Crystal  Symmetry  Method  Compression modulus [GPa]  measured
K4U5O15(TeO3)2  P-1  r²SCAN  36  -
perovskite O3ScV  -  r²SCAN+U  202  -
TiSnO4  Cmm2  r²SCAN  192  -
B6Ba3Ge2O16  P-1, no. 2  r²SCAN  80  -
PtTa  P4/mmm, no. 123  r²SCAN  267  -
ZnGa2O4  Imma  r²SCAN+U  205  ZnGa2O4 (spinel, Fd-3m): bulk modulus = 233 GPa
In2O7Ti2  C2/m, no. 12  r²SCAN  142  -
ordered HgSe0.25S0.75  Pmn21, no. 31  r²SCAN+rVV10  56  -
Au6LiMg8  R-3, no. 148  r²SCAN  68  -
In2O5Pb  Pnma, no. 62  r²SCAN  137  -
Nb5N4  I4/m  r²SCAN  303  -
CoFLi2O2  P-3m1, no. 164  r²SCAN+U  134  -